DFT results

In2CrTeO8 in Cmmm, at 300 K by r2SCAN → median phonon mean free path for heat conduction 55 nm, median group velocity v_g of the heat carriers 3.6 km/s, median lifetime of the phonons responsible for heat conduction 13 ps